Computed values

Compound	Case	Method	Remark	Result
amorphous In-Ga-Zn oxide (In:Ga:Zn = 2:1:1)	O atom (neighbours Ga at 1.87 Å (which has 4 O), Ga at 1.88 Å (4 O), In at 2.12 Å (4 O); 2.82 Å from the defect) at an O vacancy (charge +1; the missing O was bonded to 1 In, 1 Ga and 1 Zn; nearest metals Ga at 1.7 Å, In at 1.9 Å, Zn at 2.0 Å, Ga at 3.2 Å and Zn at 3.5 Å)	HSE06 on r2SCAN geometries	not checked against measurements; a learned potential made the glass; this form is never the stable one in HSE06	isotropic ¹⁷O hyperfine coupling -51.5 MHz; principal ¹⁷O hyperfine value (smallest in size) -42.3 MHz; principal ¹⁷O hyperfine value (middle in size) -42.5 MHz; principal ¹⁷O hyperfine value (largest in size) -69.6 MHz
layer of adsorbed O atoms on Si/Ti-terminated C54 TiSi2(131) (lattice parameters a < b < c)	1.11 nm² cell	RPBE//rev-vdW-DF2	not checked against measurements; the surface itself rearranges	mean formation energy per adsorbate (8.1 per nm², against O2(g)) -3.52 eV; mean formation energy per adsorbate (10.9 per nm², against O2(g)) -3.41 eV
aqueous-phase Zn–O bond scission by H3PO4 in the Zn(OH)(H2O)2–OSn(OH)3 cluster model of In-, Ga-, Zn- or Sn-based oxides (IGZO, ITO, etc.)	3 further explicit waters, etchant at 1 mol/L, a path on which the metal first binds the new group	r2SCAN-D4/SMD//B3LYP-D4	this method missed its lab check; includes the metal's uptake of water; the metal may hold too few waters; forms with a further bridge, which can be much lower, were left out	Gibbs energy of the reactant complex relative to the separated reactants (25 °C) -123.0 kJ/mol; Gibbs energy of the first transition state relative to the separated reactants (Zn-O forms, 25 °C) -113.4 kJ/mol; Gibbs energy of the intermediate relative to the separated reactants (with the bond whole and a new group other than water on the metal, 25 °C) -125.7 kJ/mol; Gibbs energy of the second transition state relative to the separated reactants (Zn-O breaks, 25 °C) -112.8 kJ/mol; Gibbs energy of the product complex relative to the separated reactants (25 °C) -118.2 kJ/mol
gaseous ethanol (EtOH)	O atom (bonded to H and C), isolated molecule	r2SCAN on r2SCAN+rVV10 geometries	-	Bader charge of O (ground state) -1.19 e; Bader charge of O (with the core hole, counting its charge) -0.85 e
single copper adatom at a close-packed step of W(110)	-	DFT-PBEsol	the same calculation in r2SCAN+rVV10 missed its lab check on metal adatoms	adsorption energy at the step's foot, from the free atom (negative if bound) -4.393 eV
GaMe3 adsorbed on a free monolayer of h-BN	coverage 0.74 per nm², intact	r2SCAN+rVV10	-	shortest nonbonded distance from adsorbate Ga to surface N 2.90 Å
(21-33) twin boundary in hexagonal close-packed osmium	-	r2SCAN + Landauer transport	this method missed its lab check	specific resistance 0.907 fΩ m²; mean electron reflection probability 55.5 %; Landauer conductance per area 0.6123 ×10¹⁵ S/m²
amorphous oxide with a metal composition of In:Ga:Zn = 3:1:2	O atom (bonded to 1 In and 2 Ga at 1.89 to 2.13 Å), defect-free, quenched sample 2	r2SCAN with semicore states	such values missed their lab check; a learned potential made the glass	quadrupole coupling C_Q of ¹⁷O 4.24 MHz
CO* -> C* + O* on Si-terminated NiSi2(111)	-	r2SCAN+rVV10//rev-vdW-DF2	the same calculation in rev-vdW-DF2 missed its lab check	activation barrier from the adsorbed reactant 1.75 eV; energy of the transition state relative to the gas-phase reactant 1.44 eV
silanol-terminated SiO2(101) in the α-cristobalite structure, αOH = 4.9 OH/nm² (single silanols only)	reaction O-Hf(NEt2)3* → O-Hf(NHEt)(NEt2)2* + CH2=CH2 (alkene elimination; following O-H* + Hf(NEt2)4 → O-Hf(NEt2)3* + HNEt2; the grafted Hf is bonded to one O and one OH of the surface), 1.63 nm² cell	transition-state theory on r2SCAN+rVV10	not checked against measurements	log10 of the rate constant of crossing the barrier in s⁻¹ (from an intermediate, 100 °C) -19.3; log10 of the rate constant of crossing the barrier in s⁻¹ (from an intermediate, 200 °C) -12.4; log10 of the rate constant of crossing the barrier in s⁻¹ (from an intermediate, 300 °C) -7.9; log10 of the rate constant of crossing the barrier in s⁻¹ (from an intermediate, 400 °C) -4.7
gaseous (CH2SiH2)3	name: 1,3,5-trisilacyclohexane	B2GP-PLYP-D3(BJ)//ωB97X-D3(BJ)	-	vertical ionization energy 10.31 eV; adiabatic ionization energy 9.35 eV
gas-phase dissociation ZnPh2⁺ → ZnPh⁺ + Ph	-	ωB97M-V//ωB97X-D3(BJ)	not checked against measurements	dissociation energy at 0 K 2.08 eV
adsorbed H atom on Ru(10-11)	-	optB88-vdW//rev-vdW-DF2	the same calculation in rev-vdW-DF2 missed its lab check	formation energy (against H2(g)) -0.61 eV
isolated neutral F–Sn atom pair	lowest electronic state found	scalar-relativistic r2SCAN	-	highest occupied orbital energy (0.2 Å apart) -6.27 eV; highest occupied orbital energy (0.25 Å apart) -6.12 eV; highest occupied orbital energy (0.3 Å apart) -5.83 eV; highest occupied orbital energy (0.35 Å apart) -5.11 eV; highest occupied orbital energy (0.4 Å apart) -4.53 eV; highest occupied orbital energy (0.45 Å apart) -4.68 eV
chlorine-on-oxygen substitutional defect in amorphous indium-gallium-zinc oxide (In:Ga:Zn molar ratio of 2:3:1)	at an O site originally bonded to Ga at 1.84 Å, Ga at 1.87 Å, In at 2.07 Å, Fermi level at the conduction band minimum, against ½Cl2 and ½O2	DFT-r2SCAN	a learned potential made the glass; not checked against measurements; one site in one model; the ion has left its site, so it's more like an interstitial near a neutral vacancy; includes a lasting rearrangement of the glass	formation energy (charge -1) 3.50 eV
SiI4 adsorption on OH- and H-covered Si(100)-2×1, one OH and one H per dimer, all OH on the same side of the row	coverage 0.85 per nm², intact	rev-vdW-DF2//r2SCAN+rVV10	not checked against measurements	adsorption energy (negative if bound) -0.62 eV
a free-standing (-101) film of 8 cation layers cut from monoclinic (P21/c) ZrO2	with 1 × (O replaced by 2 Cl) on each face per 35 Å² cell	r2SCAN+rVV10	not checked against measurements	spacing between cation layers 1 and 2 (counted from the surface, mean of both faces) 1.881 Å; spacing between cation layers 2 and 3 (counted from the surface, mean of both faces) 2.064 Å; spacing between cation layers 3 and 4 (counted from the surface, mean of both faces) 1.987 Å; spacing between cation layers 4 and 5 (counted from the surface, mean of both faces) 1.992 Å
amorphous Al2O3 with 7.2 × 10¹⁴ F atoms/cm²	MoF6 adsorbed, 1.11 nm² cell	optB88-vdW//r2SCAN+rVV10	not checked against measurements; a lower, reacted state exists; includes a rearrangement of the surface; one patch of a glass that a learned potential made; the slab has a lower form	molecular adsorption energy (negative if bound) -1.89 eV
amorphous oxide with a metal composition of In:Ga:Zn = 1:1:4	O atom (bonded to 4 Zn; 3.81 Å from the defect) at interstitial H (charge +1; as a hydroxyl; nearest metals Zn at 2.3 Å, Zn at 2.4 Å, Zn at 2.4 Å, In at 2.5 Å and Zn at 2.6 Å)	HSE06 on r2SCAN geometries	such values missed their lab check; a learned potential made the glass; includes a lasting rearrangement of the glass	quadrupole coupling C_Q of ¹⁷O -2.51 MHz
bare WC(0001), ending in W	reaction Ru(EtCp)2 → C14H17Ru* + H* (by C-H scission; Ru(EtCp)2 = bis(ethylcyclopentadienyl)ruthenium) at a full inhibitor layer of aniline (bound by aniline → C6H6N* + ½ H2; 3.4 per nm²), 0.88 nm² cell	r2SCAN+rVV10	not checked against measurements; an unconfirmed saddle; crowded by its periodic images; other bonds change too	activation barrier (from the adsorbed state) 1.61 eV
m-hafnium dioxide	lanthanum replacing hafnium	r2SCAN with HSE06 band edges	this method missed its lab check	highest stable charge 1 e; lowest stable charge -1 e
amorphous oxide with a metal composition of In:Ga:Zn = 2:1:2	O atom (bonded to 3 Zn; 3.30 Å from the defect) at an O vacancy holding one H (charge -1; as H on metal; the missing O was bonded to 2 In and 2 Zn; nearest metals In at 2.2 Å, In at 2.2 Å, Zn at 2.5 Å, Zn at 2.9 Å and Zn at 3.0 Å)	DFT-r2SCAN	such values missed their lab check; a learned potential made the glass; it may ionize in a larger cell; metals trap two of the electrons, and in HSE06 such forms are almost never as stable as charge +1; includes a lasting rearrangement of the glass	quadrupole coupling C_Q of ¹⁷O 5.12 MHz; field-gradient asymmetry η 0.44
gas-phase dissociative electron attachment e⁻ + Ti(C5Me5)(OMe) → Ti(C5Me5) + OCH3⁻	-	PBE0-D3(BJ)//ωB97X-D3(BJ)	not checked against measurements; a ground state's spin is unsure	thermochemical threshold energy at 0 K 3.45 eV
the reaction CCHC* → CHC* + C* on Rh(211)	-	r2SCAN+rVV10//rev-vdW-DF2	not checked against measurements; the slab's lower magnetic state isn't used	reaction energy (each species adsorbed separately) -1.07 eV
5-layer stack of WS2 in AbA BcB AbA BcB CbC stacking	sites lettered from the bottom, anions in capitals	HSE06 on r2SCAN+rVV10 geometries	not checked against measurements	mean electrostatic potential at layer 2's atoms minus layer 1's (from the bottom) -41.3 mV; mean electrostatic potential at layer 3's atoms minus layer 2's (from the bottom) 48.9 mV; mean electrostatic potential at layer 4's atoms minus layer 3's (from the bottom) -49.6 mV; mean electrostatic potential at layer 5's atoms minus layer 4's (from the bottom) -6.8 mV
a-SiCN:H (39 at.% H, Si36N22C28H54)	one triplet O2 molecule, at one cell's bottleneck, centred 1.9 Å from the nearest atom of the undisturbed glass, closest contact O to H 2.30 Å	r2SCAN+rVV10	the glass is a bond-switching model; the search can miss sites where the gas takes an electron or reacts	length of the hop over the barrier 6.1 Å; largest net move of an atom of the glass in the hop over the barrier 0.1 Å; barrier of that single hop from its shallower side (at coarser settings) 0.24 eV; barrier of that single hop from its deeper side (at coarser settings) 0.28 eV
atomic H adsorbed on Ir(111) precovered with 1.9 (MeCp) per nm²	1.61 nm² cell	rev-vdW-DF2	-	net Bader charge on the adsorbate -0.11 e; work function change on adsorption 0.01 eV; highest harmonic wavenumber of the adsorbate 2093 cm-1
H_O in the TiN(001)–m-HfO2(010)–TiN(001) capacitor stack with 3.7 surplus O per nm²	2.0 Å from the electrode's outer plane at interface 1, at a site bonded to 2 Hf + 1 Ti, 9.4×10¹³ per cm²	LAK	one site in one model	number of Bader electrons that the electrode gains from the defect 0.54; Bader charge of the H atom -0.69 e
amorphous In-Ga-Zn oxide (In:Ga:Zn = 1:1:2)	O atom (neighbours Zn at 2.02 Å (which has 4 O), In at 2.15 Å (5 O), In at 2.15 Å (6 O), In at 2.17 Å (5 O)), defect-free, quenched sample 2, 1 eV broadening, energy scale calibrated to ZnO's measured peak	LAK with a full core hole on r2SCAN geometries	such values missed their lab check; a learned potential made the glass	onset of the O K-edge absorption (where the cross-section reaches 0.25 Mb) 531.79 eV; centroid of the O K-edge absorption (over 528 to 548 eV) 538.41 eV; peak energy of the O K-edge absorption (1st of 3 peaks) 533.4 eV; peak energy of the O K-edge absorption (2nd of 3 peaks) 536.8 eV; peak energy of the O K-edge absorption (3rd of 3 peaks) 539.0 eV
amorphous oxide with a metal composition of In:Ga:Zn = 10:1:1	In atom (bonded to 6 O; 3.41 Å from the defect) at an O vacancy holding one H (charge +1; as H on metal; the missing O was bonded to 3 In; nearest metals In at 2.0 Å, In at 2.3 Å, In at 2.4 Å, In at 3.1 Å and In at 3.6 Å)	HSE06 on r2SCAN geometries	such values missed their lab check, which had only other elements; a learned potential made the glass	quadrupole coupling C_Q of ¹¹⁵In -232 MHz
surface-bound CH2CN on silicon-terminated TaSi2(10-12)	-	rev-vdW-DF2	-	net Bader charge on the adsorbate -1.93 e; work function change on adsorption (one adsorbate per 1.53 nm²) -0.13 eV; highest harmonic wavenumber of the adsorbate 3124 cm-1
gaseous Ru(thd)2	thd: 2,2,6,6-tetramethyl-3,5-heptanedionato	PBE0-D3(BJ)	-	Ru-O distance (centre to ligand) 1.976 Å; intrinsic atomic orbital charge on the central Ru 0.95 e; Bader charge on the central Ru 1.26 e